Calculated properties

At the HSE06 on r²SCAN geometries level, an extra Ni atom in amorphous Hf2Si2O5N2 (charge -1, Fermi level at mid-gap, mean over cells' lowest sites) (remark: not checked against measurements; a learned potential made the glass) shows a solution energy (against a free Ni atom) of -0.90 eV.